Computed values

CHOH adsorbate on Ir(111) with a preadsorbed Me-amd density of 2.5 nm⁻², 1.61 nm² cell, Me-amd: N,N'-dimethylacetamidinate
functional: rev-vdW-DF2
remark: this method missed its lab check on clean surfaces; the clean surface's cell may differ in width
shift in adsorption energy vs. the clean surface (positive if weaker): 0.19 eV

H2 adsorbed on Rh(211) precovered with 2.2 (EtCp) per nm², 1.78 nm² cell
functional: optB88-vdW//rev-vdW-DF2
remark: the same calculation in rev-vdW-DF2 missed its lab check on clean surfaces; it may split as it lands; the search may have missed a lower arrangement of the layer; the clean surface's cell may differ in width; it binds differently on the clean surface
shift in adsorption energy vs. the clean surface (positive if weaker): 0.38 eV

Si3H8 adsorbed on Si-terminated IrSi(011) (axes b < a < c) precovered with 7.6 Si per nm², 1.57 nm² cell
functional: rev-vdW-DF2
remark: this method missed its lab check on clean surfaces; an adsorbed state may be short-lived; it may split as it lands; it binds differently on the clean surface
shift in adsorption energy vs. the clean surface (positive if weaker): 0.00 eV

Si adatom on Ni-terminated δ-Ni2Si(100) (b < a < c setting) with 2.9 PF3 nm⁻² preadsorbed, slab cell with a surface area of 1.05 nm²
functional: RPBE//rev-vdW-DF2
remark: the same calculation in rev-vdW-DF2 missed its lab check on clean surfaces; the surface itself rearranges
shift in adsorption energy vs. the clean surface (positive if weaker): 0.28 eV

HCOOH adsorbed on Mo(110) precovered with 2.3 (EtCp) per nm², 1.75 nm² cell
functional: r²SCAN+rVV10//rev-vdW-DF2
remark: the same calculation in rev-vdW-DF2 missed its lab check on clean surfaces; the clean surface's cell may differ in width
shift in adsorption energy vs. the clean surface (positive if weaker): 0.23 eV

CH3CH(CH3)OH on ruthenium(0001) with a chd precoverage of 1.9 per nm², 1.59 nm² cell, chd: 1,3-cyclohexadiene
functional: optB88-vdW//rev-vdW-DF2
remark: the same calculation in rev-vdW-DF2 missed its lab check on clean surfaces; the clean surface's cell may differ in width
shift in adsorption energy vs. the clean surface (positive if weaker): 0.03 eV

CH3 on Co/Si-terminated CoSi(100) + 0.6 iPr-dad/nm² precoverage, 1.56 nm² cell, iPr-dad: 1,4-diisopropyl-1,4-diazabutadiene
functional: RPBE//rev-vdW-DF2
remark: the same calculation in rev-vdW-DF2 missed its lab check on clean surfaces; the clean surface's cell may differ in width
shift in adsorption energy vs. the clean surface (positive if weaker): 0.04 eV

SiHI2(ads) on Si-terminated t-WSi2(112) (F precoverage = 14.5 nm⁻²), slab cell with a surface area of 1.24 nm²
functional: r²SCAN+rVV10//rev-vdW-DF2
remark: the same calculation in rev-vdW-DF2 missed its lab check on clean surfaces; the surface itself rearranges; the layer rearranges into a higher form than its reference, and a lower one may exist; an adsorbed state may be short-lived; the layer has a lower arrangement that the search missed; may include a further rebuilding of the surface
shift in adsorption energy vs. the clean surface (positive if weaker): 0.40 eV

Ru(acac)2(CO)2 adsorbed on Al-terminated RuAl(100) precovered with 22.3 Ru per nm², 1.61 nm² cell, acac: acetylacetonate
functional: RPBE//rev-vdW-DF2
remark: the same calculation in rev-vdW-DF2 missed its lab check on clean surfaces; the program warned about an electronic state; the search may have missed a lower arrangement of the layer; it binds differently on the clean surface
shift in adsorption energy vs. the clean surface (positive if weaker): 0.49 eV

atomic Cl adsorbed on Si-terminated CoSi2(111) precovered with 4.0 (Cp) per nm², slab cell with a surface area of 1.49 nm²
functional: optB88-vdW//rev-vdW-DF2
remark: the same calculation in rev-vdW-DF2 missed its lab check on clean surfaces; the surface itself rearranges; the layer rearranges into a lower form than its reference; the clean surface's cell may differ in width
shift in adsorption energy vs. the clean surface (positive if weaker): -0.20 eV

atomic I coadsorbed with a pre-existing N(CH3)2 adlayer (3.9 nm⁻²) on Si-terminated TaSi2(10-12), slab cell with a surface area of 1.53 nm²
functional: RPBE//rev-vdW-DF2
remark: the same calculation in rev-vdW-DF2 missed its lab check on clean surfaces; the surface itself rearranges
shift in adsorption energy vs. the clean surface (positive if weaker): 0.43 eV

CH3 on Si-terminated tetragonal MoSi2(112) with 1.8 C6H6 nm⁻² preadsorbed, slab cell with a surface area of 1.65 nm²
functional: optB88-vdW//rev-vdW-DF2
remark: the same calculation in rev-vdW-DF2 missed its lab check on clean surfaces; an adsorbed state may be short-lived; the clean surface's cell may differ in width
shift in adsorption energy vs. the clean surface (positive if weaker): 0.24 eV

MoO2Br2 adsorbed on the Si-terminated Mo3Si(110) surface precovered with 8.9 Si atoms/nm², slab cell with a surface area of 1.35 nm²
functional: RPBE//rev-vdW-DF2
remark: the same calculation in rev-vdW-DF2 missed its lab check on clean surfaces; it may split as it lands
shift in adsorption energy vs. the clean surface (positive if weaker): 0.42 eV

Al(C2H5)3 adsorbed on Al/Ni-terminated NiAl(110) precovered with 3.0 (EtCp) per nm², 1.64 nm² cell
functional: RPBE//rev-vdW-DF2
remark: the same calculation in rev-vdW-DF2 missed its lab check on clean surfaces; it may split as it lands; the clean surface's cell may differ in width; it binds differently on the clean surface
shift in adsorption energy vs. the clean surface (positive if weaker): -0.04 eV

SiH3SiHSiH3 adsorbed on the Si-terminated NbSi2(10-12) surface precovered with 13.7 Si atoms/nm², slab cell with a surface area of 1.53 nm²
functional: RPBE//rev-vdW-DF2
remark: the same calculation in rev-vdW-DF2 missed its lab check on clean surfaces; an adsorbed state may be short-lived; the layer has a lower arrangement that the search missed
shift in adsorption energy vs. the clean surface (positive if weaker): 0.48 eV